r²SCAN predicts that trigonal niobium cobalt nickel silicide (Nb₃Co₂NiSi₃) (P3m1, no. 156) has a density of 6.603 g/cm³, a mean distance to the nearest neighbour of 2.399 Å, a lattice constant a of 3.854 Å, a lattice constant c of 10.55 Å and a mean distance from the Nb site to its first shell of neighbours of 2.676 Å. N12 gives CoPt6Sn (P4/mmm) (+2% biaxial strain in the (001) plane) a magnetic moment of 0.41 μB/atom. TM gives orthorhombic intermetallic MnRhBi₃ (Cmmm, no. 65) a density of states within about 0.2 eV of the Fermi level of 0.526 states/eV per atom, a spin polarisation near the Fermi level of 0.86 % and a largest spin moment on one atom of 4.062 μB. HSE gives rhombohedral AuSbO₂ (R-3m, no. 166) (biaxially strained by -3% in the (0001) plane) a calculated band gap of 0.82 eV. HSE gives tetragonal niobium chromium osmium boride (Nb₄CrOsB₄) (P4/m, no. 83) a density of states within about 0.2 eV of the Fermi level of 0.314 states/eV per atom, a shear modulus (Hill average) of 205.4 GPa, a Young's modulus (Hill average) of 501.8 GPa, an elastic constant C11 of 569.2 GPa, an elastic constant C12 of 143.6 GPa and an elastic constant C13 of 202.4 GPa. BEEF-vdW predicts that rhombohedral Si₉C₇ (R3m, no. 160) (at p = 0.5 GPa) (remark: doubtful) has a density of states within about 0.4 eV of the Fermi level of 0.232 states/eV per atom. PET-MAD-S 1.6 (machine-learned potential) predicts that orthorhombic WGeO₄ (Pnna, no. 52) (biaxially strained by +1% in the (001) plane) has an energy relative to the unstrained cell of 1.367 meV/atom and a mean in-plane stress, positive in tension of 1.671 GPa. GGA-PBEsol gives orthorhombic intermetallic Pt₂Co₅Cu (Cmmm, no. 65) a density of states within about 0.2 eV of the Fermi level of 1.179 states/eV per atom, a spin polarisation near the Fermi level of -70.51 %, a largest spin moment on one atom of 1.680 μB, a magnetocrystalline anisotropy (positive for an easy axis) of 0.598 meV/atom, a magnetocrystalline anisotropy per volume (positive for an easy axis) of 8.113 MJ/m³ and an orbital moment of the most magnetic element of 0.073 μB. PET-OMat-S (machine-learned potential) gives AgCu6In (P-6m2) a lowest optical phonon at the zone centre (negative if imaginary) of 56.16 cm⁻¹. MACE-MPA-0 (machine-learned potential) gives Ni3AuSn2Sb (Cm) (+3% biaxial strain in the (001) plane) a volume of 18.3 Å³/atom. HSE12s gives trigonal intermetallic PdCo₂PtIn₂ (P3m1, no. 156) a calculated band gap of 0.00 eV. GLLB-SC gives tetragonal cadmium arsenide (CdAs₂) (I4₁22, no. 98) (remark: doubtful) an electron effective mass of 0.10 m_e. As measured, it has an electron mass of 0.2 m_e.